First-principles data

- amorphous HfO2 with 6.7 OH per nm², reaction O-H* + HfCp2Me2 → O-Hf(C5H5)2Me* + CH4 (HfCp2Me2 = bis(cyclopentadienyl)dimethylhafnium) at a full inhibitor layer of aniline (bound by aniline + OH* → C6H6N* + H2O; 4.2 per nm²), 1.19 nm² cell, gas at 10 Pa: transition-state theory on HSE06-D3(BJ)//r2SCAN+rVV10 (remark: not checked against measurements; from a constrained structure, not a true saddle; one patch of a glass that a learned potential made; with estimated vibrations) log10[k(250 °C)/s⁻¹] for the adsorbed precursor state reacting -45.3
- C in bcc W (at the Σ7 (321)[-111] STGB), interstitial solute, areal density 2.66 nm⁻²: LAK + Landauer transport (remark: the same calculation in r2SCAN missed its lab check on pure metals' clean boundaries; may not be converged) excess specific resistance relative to the clean boundary 0.25 fΩ m², RA 1.62 fΩ m², electron reflection coefficient R (mean) 54.0 %, conductance per area from the Landauer formula 0.3333 ×10¹⁵ S/m²
- β-Si3N4, N_Si, total magnetic moment 1 μB for q = +2 and 0 μB for q = +1: DD-r2SCAN + one-dimensional multiphonon theory with HSE06 coupling (remark: a lower electronic state was found; one vibration describes it poorly; such values missed their lab check badly, and real capture can be far faster) direct nonradiative multiphonon hole capture cross section at room temperature, initial charge state +1 1.2e-24 cm²
- Zn-Hf co-doped wurtzite Al0.67Sc0.33N with 2.08% Zn and 2.08% Hf on the cation sites, zero stress, one Al30Sc16HfZnN48 special quasirandom structure (SQS): r2SCAN+rVV10 (Z*_11 + Z*_22)/2 of Al, mean, with axis 3 along c 2.65 e, mean Z*_33 of Al (3 ∥ c) 2.77 e, (Z*_11 + Z*_22)/2 of Sc, mean, with axis 3 along c 3.00 e, mean Z*_33 of Sc (3 ∥ c) 3.27 e, (Z*_11 + Z*_22)/2 of Zn, mean, with axis 3 along c 1.78 e, mean Z*_33 of Zn (3 ∥ c) 1.86 e